First-principles data

[transition-state theory on HSE06-D3(BJ)//r²SCAN+rVV10] α-cristobalite SiO2(101) with 4.9 single silanols per nm², reaction O-SiCl3* + NH3 → O-SiCl2(NH2)* + HCl (co-reactant's ligand exchange; following O-H* + SiCl4 → O-SiCl3* + HCl; the grafted Si is bonded to one O of the surface), 1.63 nm² cell (remark: r2SCAN+rVV10 missed its lab check on barriers; the products lie above the transition state): log10 of the rate of crossing the barrier in s⁻¹ (from the gas at 1 Torr, per free site, 100 °C) = 3.4, log10 of the rate of crossing the barrier in s⁻¹ (from the gas at 1 Torr, per free site, 200 °C) = 3.3, log10 of the rate of crossing the barrier in s⁻¹ (from the gas at 1 Torr, per free site, 300 °C) = 3.2, log10 of the rate of crossing the barrier in s⁻¹ (from the gas at 1 Torr, per free site, 400 °C) = 3.2, log10 of the rate constant of crossing the barrier in s⁻¹ (from the adsorbed state, 100 °C) = 4.9, log10 of the rate constant of crossing the barrier in s⁻¹ (from the adsorbed state, 200 °C) = 6.7